r2SCAN on HSE06 geometries gives Se$_\text{N}$ in β-trisilicon tetranitride (P6$_{3}$/m) (charge +2, spin 1/2, on the N site with 3 Si at a mean 1.73 Å, about C3h symmetry, nucleus: Se with 3 Si at 2.25 Å, part of the defect and with the most spin) a net spin on the atom (in its Voronoi cell) of 0.493 electrons.
optB86b-vdW gives a bilayer of PtSSe (S-Pt-Se from the bottom) on PtSe$_{2}$ in AbC AcB stacking (anion positions in capital letters, lowest plane first, strained to remove the lattice mismatch) (remark: not checked against measurements) an electrostatic potential step (vacuum above minus below) of 542.3 mV, an interlayer shear mode of rigid layers of 17.8 cm-1 and an interlayer breathing mode of rigid layers of 28.4 cm-1.
r2SCAN molecular dynamics gives one impact of a neutral 25 eV Ar atom on surface-fluorinated monoclinic HfO$_{2}$($\bar{1}$11) (F areal density 18.3 nm⁻²) (incident at 30° from the normal, on a line that passes 1.72 Å from F 1.0 Å above the top and 1.09 Å from Hf 0.5 Å below the top, slab at 0 K, depths below the host's highest atom, negative above it) (remark: one trajectory, not a mean) a gain in potential energy (at 1.2 fs) of -0.02 eV, a gain in potential energy (at 7.1 fs) of 0.06 eV, a gain in potential energy (at 13 fs) of 0.61 eV, a gain in potential energy (at 19 fs) of 1.92 eV, a gain in potential energy (at 25.1 fs) of 2.75 eV and a gain in potential energy (at 31.5 fs) of 7.30 eV.
r²SCAN predicts that an O atom (bonded to 1 In, 1 Ga and 1 Zn at 1.82 to 2.07 Å) in amorphous In-Ga-Zn oxide (In:Ga:Zn = 1:1:4) (defect-free, quenched sample 5) (remark: such values missed their lab check; a learned potential made the glass) has a quadrupole coupling C_Q of ¹⁷O of 4.90 MHz and a field-gradient asymmetry η of 0.51.